First-principles data

the reaction Ru(dmbd)(CO)3* → Ru(dmbd)(CO)2* + CO* on Ru(0001) precovered with 5.0 O per nm² (1.59 nm² cell, dmbd: 2,3-dimethylbutadiene) was studied in harmonic transition-state theory on RPBE//rev-vdW-DF2 (remark: may be too fast, as any rise to the separated fragments isn't counted), where its log10 kf(200 °C) in s⁻¹ equals 13.0, its log10 kf(300 °C) in s⁻¹ equals 13.0, its log10 kf(400 °C) in s⁻¹ equals 13.0 and its base-10 logarithm of the reaction probability per incident gas molecule at 300 °C, if not blocked by the layer equals -5.8.

Within harmonic transition-state theory on RPBE//rev-vdW-DF2, breakdown of CH3NH2 already adsorbed on molybdenum (111) into CH3* and NH2* is found to have a log10 kf(200 °C) in s⁻¹ of -4.6, a log10 kf(300 °C) in s⁻¹ of -1.6, a log10 kf(400 °C) in s⁻¹ of 0.6, a log10 of the backward rate constant in site⁻¹ s⁻¹ at 300 °C and unit coverages of -8.6 and a log10 of the reaction probability per gas-surface collision at 300 °C of -11.8.